We ran G0W0 from r2SCAN on monoclinic ZrLi2S3 (C2/c, no. 15) (start: r²SCAN) and found that its smallest direct energy gap from single-shot GW with r²SCAN orbitals and eigenvalues is 2.44 eV and its energy difference between the lowest direct and fundamental quasiparticle gaps (G₀W₀, r²SCAN starting point) is 0.05 eV. When monoclinic GeSi2O6 (C2, no. 5) is calculated with G0W0 from r2SCAN, the smallest direct energy gap from single-shot GW with r²SCAN orbitals and eigenvalues is 8.75 eV and the energy difference between the lowest direct and fundamental quasiparticle gaps (G₀W₀, r²SCAN starting point) is 0.21 eV. We ran G0W0 from r2SCAN on tetragonal AlFr3Cl6 (P42/m, no. 84) (start: r²SCAN) and found that its smallest direct energy gap from single-shot GW with r²SCAN orbitals and eigenvalues is 7.36 eV and its energy difference between the lowest direct and fundamental quasiparticle gaps (G₀W₀, r²SCAN starting point) is 0.02 eV. When monoclinic MgBaB2O5 (C2, no. 5) is calculated with G0W0 from r2SCAN, the smallest direct energy gap from single-shot GW with r²SCAN orbitals and eigenvalues is 7.81 eV and the energy difference between the lowest direct and fundamental quasiparticle gaps (G₀W₀, r²SCAN starting point) is 0.39 eV. We ran G0W0 from r2SCAN on Re3Se4Br (P-1) (start: r²SCAN) and found that its smallest direct energy gap from single-shot GW with r²SCAN orbitals and eigenvalues is 2.03 eV and its energy difference between the lowest direct and fundamental quasiparticle gaps (G₀W₀, r²SCAN starting point) is 0.21 eV. When tetragonal ZnLiPS4 (P-42c, no. 112) (start: r²SCAN) is calculated with G0W0 from r2SCAN, the smallest direct energy gap from single-shot GW with r²SCAN orbitals and eigenvalues is 4.77 eV and the energy difference between the lowest direct and fundamental quasiparticle gaps (G₀W₀, r²SCAN starting point) is 0.31 eV. We ran G0W0 from r2SCAN on tetragonal RhNa3H4 (I4/mmm, no. 139) (start: r²SCAN) and found that its smallest direct energy gap from single-shot GW with r²SCAN orbitals and eigenvalues is 1.89 eV and its energy difference between the lowest direct and fundamental quasiparticle gaps (G₀W₀, r²SCAN starting point) is 0.02 eV. When tetragonal MgBeS2O8 (P-4, no. 81) is calculated with G0W0 from r2SCAN, the smallest direct energy gap from single-shot GW with r²SCAN orbitals and eigenvalues is 10.06 eV and the energy difference between the lowest direct and fundamental quasiparticle gaps (G₀W₀, r²SCAN starting point) is 0.03 eV. When cubic Cd3PCl3 (Pm-3m, no. 221) is calculated with G0W0 from r2SCAN, the smallest direct energy gap from single-shot GW with r²SCAN orbitals and eigenvalues is 2.03 eV and the energy difference between the lowest direct and fundamental quasiparticle gaps (G₀W₀, r²SCAN starting point) is 1.08 eV. We ran G0W0 from r2SCAN on defect chalcopyrite HgAl2Se4 (I-4) and found that its smallest direct energy gap from single-shot GW with r²SCAN orbitals and eigenvalues is 2.92 eV and its energy difference between the lowest direct and fundamental quasiparticle gaps (G₀W₀, r²SCAN starting point) is 0.00 eV. When tetragonal Al2CaSe4 (I-4, no. 82) (start: r²SCAN) is calculated with G0W0 from r2SCAN, the smallest direct energy gap from single-shot GW with r²SCAN orbitals and eigenvalues is 4.71 eV and the energy difference between the lowest direct and fundamental quasiparticle gaps (G₀W₀, r²SCAN starting point) is 0.00 eV. We ran G0W0 from r2SCAN on orthorhombic ScCu2LuS4 (Pmc21, no. 26) (start: r²SCAN) and found that its smallest direct energy gap from single-shot GW with r²SCAN orbitals and eigenvalues is 1.80 eV and its energy difference between the lowest direct and fundamental quasiparticle gaps (G₀W₀, r²SCAN starting point) is 0.04 eV. We ran G0W0 from r2SCAN on 3R-Lu2CCl2 (start: r²SCAN) and found that its smallest direct energy gap from single-shot GW with r²SCAN orbitals and eigenvalues is 2.03 eV and its energy difference between the lowest direct and fundamental quasiparticle gaps (G₀W₀, r²SCAN starting point) is 0.10 eV. We ran G0W0 from r2SCAN on GaNbO4 (I41md) and found that its smallest direct energy gap from single-shot GW with r²SCAN orbitals and eigenvalues is 3.67 eV and its energy difference between the lowest direct and fundamental quasiparticle gaps (G₀W₀, r²SCAN starting point) is 0.00 eV. We ran G0W0 from r2SCAN on monoclinic In2MgSe4 (P21/m, no. 11) (start: r²SCAN) and found that its smallest direct energy gap from single-shot GW with r²SCAN orbitals and eigenvalues is 2.27 eV and its energy difference between the lowest direct and fundamental quasiparticle gaps (G₀W₀, r²SCAN starting point) is 0.02 eV. We ran G0W0 from r2SCAN on tetragonal Ti2Y2O5S2 (I4/mmm, no. 139) and found that its smallest direct energy gap from single-shot GW with r²SCAN orbitals and eigenvalues is 2.59 eV and its energy difference between the lowest direct and fundamental quasiparticle gaps (G₀W₀, r²SCAN starting point) is 0.00 eV. In experiments on it, the band gap is 1.9 eV.